First-principles data

When initially bare m-WO3(001) after adsorption of 2.8 HBr/nm² (1.08 nm² cell) is calculated with HSE06//r2SCAN+rVV10, the highest occupied level of the slab's upper half (relative to vacuum) is -7.83 eV and the lowest unoccupied level of the slab's upper half (relative to vacuum) is -6.22 eV.
When diamond(100)-(2×1), with one H on each dimer atom, after replacing 11.9 H per nm² by Br (1.01 nm² cell) is calculated with HSE06//r2SCAN+rVV10 (remark: a rebuilt layer, which a real surface needn't reach; r2SCAN+rVV10 missed its lab check on level shifts), the highest occupied level of the slab's upper half (relative to vacuum) is -5.08 eV and the lowest unoccupied level of the slab's upper half (relative to vacuum) is -4.28 eV.
We ran HSE06//r2SCAN+rVV10 on initially bare 4H-SiC(11-20), after adsorbing 3.7 F per nm² (1.07 nm² cell) (remark: r2SCAN+rVV10 missed its lab check on level shifts) and found that its highest occupied level of the slab's upper half (relative to vacuum) is -6.87 eV and its lowest unoccupied level of the slab's upper half (relative to vacuum) is -5.16 eV.
We ran HSE06//r2SCAN+rVV10 on initially bare α-MoO3(010), after adsorbing 5.4 HBr per nm² (1.29 nm² cell) (remark: a rebuilt layer, which a real surface needn't reach; the slab may be too thin) and found that its highest occupied level of the slab's upper half (relative to vacuum) is -8.19 eV and its lowest unoccupied level of the slab's upper half (relative to vacuum) is -6.14 eV.
When initially bare GaN(10-10), after replacing 2 N by 3 O at 3.0 places per nm² (0.99 nm² cell) is calculated with r2SCAN+rVV10, the highest occupied level of the slab's upper half (relative to vacuum) is -7.20 eV and the lowest unoccupied level of the slab's upper half (relative to vacuum) is -5.37 eV.
When H-terminated Ge(111) (one H per top Ge atom) with 9.6 H per nm² additionally adsorbed (1.25 nm² cell) is calculated with HSE06//r2SCAN+rVV10 (remark: a rebuilt layer, which a real surface needn't reach; r2SCAN+rVV10 missed its lab check on level shifts), the highest occupied level of the slab's upper half (relative to vacuum) is -5.04 eV and the lowest unoccupied level of the slab's upper half (relative to vacuum) is -3.47 eV.
When 4.0 nm⁻² HCl adsorbed on β-Si3N4(0001) with 6.0 nm⁻² OH and 6.0 nm⁻² NH (1.50 nm² cell) is calculated with HSE06//r2SCAN+rVV10 (remark: a rebuilt layer, which a real surface needn't reach; the starting surface has a lower form), the highest occupied level of the slab's upper half (relative to vacuum) is -7.41 eV and the lowest unoccupied level of the slab's upper half (relative to vacuum) is -1.40 eV.
We ran HSE06//r2SCAN+rVV10 on a rearranged form of bare monoclinic ZrO2(001), after replacing 0.9 O per nm² by 2 Br each (1.07 nm² cell) and found that its highest occupied level of the slab's upper half (relative to vacuum) is -8.30 eV and its lowest unoccupied level of the slab's upper half (relative to vacuum) is -3.46 eV.
We ran r2SCAN+rVV10 on Br-covered InP(110) at a coverage of 5.4 Br atoms/nm², starting from the clean surface (1.47 nm² cell) (remark: a rebuilt layer, which a real surface needn't reach; this method missed its lab check on level shifts) and found that its highest occupied level of the slab's upper half (relative to vacuum) is -6.73 eV and its lowest unoccupied level of the slab's upper half (relative to vacuum) is -5.28 eV.
We ran HSE06//r2SCAN+rVV10 on initially bare rutile SnO2(110), after replacing 7.0 O per nm² by S (1.29 nm² cell) (remark: sensitive to the slab's thickness) and found that its highest occupied level of the slab's upper half (relative to vacuum) is -6.67 eV and its lowest unoccupied level of the slab's upper half (relative to vacuum) is -4.82 eV.
We ran HSE06//r2SCAN+rVV10 on initially clean α-Al2O3(1-102) after 1:2 replacement of oxygen by fluorine (6.6 O nm⁻² replaced) (1.22 nm² cell) (remark: a rebuilt layer, which a real surface needn't reach) and found that its highest occupied level of the slab's upper half (relative to vacuum) is -10.21 eV and its lowest unoccupied level of the slab's upper half (relative to vacuum) is -2.90 eV.
When the AlN(0001) slab with F at three per four uppermost Al atoms, after 1.0 N per nm² were each swapped for 3 F (1.00 nm² cell) is calculated with HSE06//r2SCAN+rVV10 (remark: a rebuilt layer, which a real surface needn't reach; the polar slab has an unscreened field), the highest occupied level of the slab's upper half (relative to vacuum) is -9.49 eV and the lowest unoccupied level of the slab's upper half (relative to vacuum) is -3.77 eV.
We ran r2SCAN+rVV10 on amorphous Si2N2O with NH2 (1.7 nm⁻²), OH (3.4 nm⁻²) and NH (3.4 nm⁻²), after adsorption of HF at 6.8 nm⁻² (1.18 nm² cell) (remark: a rebuilt layer, which a real surface needn't reach; one patch of a glass that a learned potential made; the starting surface has a lower form) and found that its highest occupied level of the slab's upper half (relative to vacuum) is -6.03 eV and its lowest unoccupied level of the slab's upper half (relative to vacuum) is -1.11 eV.